Computed values

Within hybrid DFT (HSE06), a substitutional Ir impurity at the Ti site in tetragonal O₃SrTi (charge +1, spin 1, about C1 symmetry) (remark: some of the distortion may be the host's own) is found to have a net unpaired spin on all iridium atoms combined of 1.17 electrons, a net unpaired spin on all oxygen atoms combined of 0.82 electrons, a net unpaired spin on all strontium atoms combined of 0.01 electrons and a net unpaired spin on all titanium atoms combined of 0.00 electrons.